a-InZnO (In:Zn = 1:3), Zn atom (bonded to 4 O at 1.94 to 2.00 Å), no defects, quench #3 by r²SCAN (remark: such values missed their lab check; a learned potential made the glass) => ⁶⁷Zn quadrupolar coupling constant C_Q 17.0 MHz, electric-field-gradient (EFG) asymmetry η 0.26
initially clean Ge(100)-p(2×2) with buckled dimers after adsorption of 9.4 H atoms per nm², reaction H(g) → H(surface), lateral cell area of 1.28 nm² by HSE06//r2SCAN+rVV10 (remark: r2SCAN+rVV10 missed its lab check on metals; a rebuilt layer, which a real surface needn't reach) => cumulative average reaction energy up to this coverage, starting from zero -2.69 eV
InF3(01-12) slab, reaction In(HCOO)* + 2 F* → In vacancy + InF2(HCOO)(g) at a top In atom (originally bonded to 6 F), lateral cell area of 1.17 nm² by HSE06-D3(BJ)//r2SCAN+rVV10 (remark: not checked against measurements) => energy required for desorption of the etch product 4.93 eV
rutile TiO2 with 2 Al for Ti and 1 O vacancy in 8 formula units, lowest arrangement found, (110) film strained 50% of the way to the lattice of IrO2, space group Cm, the ideal rutile cell's axes a ≤ b, single domain at 0 K and fixed strain by r2SCAN+rVV10 with PBEsol's Born charges and ε∞ (remark: this method missed its lab check; undoped rutile TiO2 comes out much too soft) => lowest eigenvalue of ε(0) 30.4, middle eigenvalue of ε_static 32.3, largest principal component of the total (electronic + ionic) static dielectric tensor 89.3